{"compound": "Pb3HgS3Te", "space_group": "Pmm2, orthorhombic", "method": "DFT (r2SCAN)", "formation energy per atom [eV/atom]": -0.47}
{"compound": "WAgNi4", "space_group": "F-43m, cubic", "method": "DFT-PBEsol", "B0 [GPa]": 244}
{"compound": "Sr4CdCuP2As2", "space_group": "Pm, monoclinic", "method": "DFT (r2SCAN)", "mean Cu-site bond distance (CN = 3) [Å]": 2.378}
{"compound": "ZrTiSe4", "space_group": "P2/m, monoclinic", "method": "r2SCAN+D3(BJ)", "remark": "without LO-TO splitting", "highest Γ-point phonon frequency [1/cm]": 288}
{"compound": "Ag2InGaO4", "space_group": "R-3m, rhombohedral", "system": "superlattice period 1 + 1", "method": "mBEEF", "CBM effective mass [mₑ]": 0.32}
{"compound": "CrMo", "space_group": "Fd-3m, cubic", "system": "constrained to the VMo lattice", "method": "hybrid DFT (HSE06)", "maximum spin magnetic moment on a single atom [μB]": 0.000}
{"compound": "C54 TiGe2", "system": "(001) in-plane biaxial strain of +1%, no out-of-plane cell relaxation", "method": "hybrid DFT (HSE06)", "remark": "without LO-TO splitting", "highest Γ-point phonon frequency [1/cm]": 313}
{"compound": "Ta3Mo2", "space_group": "I4/mmm, tetragonal", "method": "HISS", "calculated bandgap [eV]": 0.00}
{"compound": "ScLiTe2", "space_group": "R3m", "method": "DFT (r2SCAN)", "V/N [Å³ per atom]": 28.8}
{"compound": "BaMgAg2V2O8", "space_group": "P-3", "system": "+1.5% uniaxial strain along [1-100]", "method": "HSE12s", "calculated bandgap [eV]": 4.68}
{"compound": "ZrIn2Zn", "space_group": "I4/mmm, tetragonal", "method": "hybrid DFT (HSE06)", "B0 [GPa]": 88}
{"compound": "SiGe", "space_group": "R-3m", "system": "+2% biaxial strain in the (11-20) plane", "method": "DFT-PBEsol", "lowest zone-centre optic mode frequency (negative when imaginary) [1/cm]": 55.54}
{"compound": "SrNiMn2", "space_group": "R3m, rhombohedral", "method": "DFT-PBEsol", "remark": "not the ground state", "density of states within about 0.2 eV of the Fermi energy [states/eV per atom]": 1.245, "mean Fermi velocity ⟨vF⟩ [10⁵ m/s]": 1.515, "spin polarization near the Fermi level [%]": -44.35, "VRH shear modulus G [GPa]": 27.02, "Hill-averaged Young's modulus [GPa]": 69.66, "elastic modulus C11 [GPa]": 116.0}
{"compound": "Zn2GeSiN4", "space_group": "I-42m, tetragonal", "system": "uniaxially strained by -1% along [001]", "method": "optB86b-vdW", "strain energy [meV atom⁻¹]": 0.691, "axial stress under uniaxial loading (tensile positive) [GPa]": -1.934}
{"compound": "WCu2", "space_group": "P6/mmm, hexagonal", "method": "DFT-PBEsol", "V/N [Å³ per atom]": 12.7}
{"compound": "clausthalite (PbSe)", "system": "shear strain of +6.75% between the [110] and [001] directions", "method": "LC-ωPBE", "calculated lowest direct bandgap [eV]": 4.183, "experiment": "unstrained PbSe (rocksalt, Fm-3m): smallest direct gap = 0.29 eV (300 K, direct)"}